PET-OMat-S (machine-learned potential) run on WGeSi in Cm, Bi_Si (next to 5 Ge and 5 W), 1 in 12 finished: substitution energy = 3.35 eV
MACE-MPA-0+D3(BJ) (machine-learned potential) run on SnSiO₄ in I4₁md finished: formation energy = -2.29 eV/atom
r2SCAN run on MnPtSb in F-43m, Sb_Mn⁰, 24-atom cell (remark: doubtful) finished: density of states within about 0.4 eV of the Fermi level = 0.302 states/eV per atom, spin polarisation near the Fermi level = 25.16 %
r2SCAN run on 1T-RhTe₂ (10-10) in P-3m1, 10.2 Å film finished: work function = 4.89 eV
optB88-vdW run on CuScAsCl in R3m, 2D slab, 1 layer finished: density of states within about 0.2 eV of the Fermi level = 0.990 states/eV per atom
PBE run on NiCuAl₂ in P4/mmm finished: formation energy = -0.44 eV/atom
PBE run on zincblende CdSe (110) in F-43m, 13.2 Å film finished: electron affinity = 4.59 eV [expt.: CdSe (wurtzite, P63mc): electron affinity 4.95 eV (300 K)]
rev-vdW-DF2 run on TiTaC₂ (11-20) in R-3m, 9.3 Å film finished: work function = 4.29 eV
PBEsol run on W₃Mo (010) in Immm, 8.9 Å film finished: work function = 4.85 eV
PBEsol run on Ga₂PSb (11-20) in P3m1, 6.1 Å film finished: mean distance to the nearest neighbour = 2.409 Å, distance between the film's outermost nuclei = 4.850 Å, shortest distance between two atoms = 2.309 Å
PBEsol run on BaGa₄Sn in P3m1 finished: lattice constant a = 4.760 Å, lattice constant c = 7.170 Å, density = 6.313 g/cm³, mean distance to the nearest neighbour = 2.885 Å, shortest distance between two atoms = 2.680 Å
PBE run on Li₄Fe₄S₄Te₃Se in P3m1 finished: density of states within about 0.4 eV of the Fermi level = 0.792 states/eV per atom, energy of mixing from LiFeSSe and LiFeSTe in the P3m1 structure = -7.543 meV/atom
r2SCAN run on TaW2NbC3 in Cm finished: density of states within about 0.4 eV of the Fermi level = 0.379 states/eV per atom, energy of mixing from Ta3NbC3 and W3NbC3 in the R3m structure = 9.721 meV/atom
PBE run on anatase-type ZrO₂ finished: formation energy = -3.43 eV/atom [expt.: ZrO2 (baddeleyite, P21/c): formation enthalpy -1097.5 kJ/mol (298.15 K)]
PBEsol run on MoMn (010) in Cmmm, 12.7 Å film finished: magnetic moment = 0.68 μB/atom
WC run on Co, film with its surfaces parallel to the (0001) planes, about 14 Å thick finished: density of states within about 0.2 eV of the Fermi level = 0.911 states/eV per atom, spin polarisation near the Fermi level = -66.41 %, largest spin moment on one atom = 1.725 μB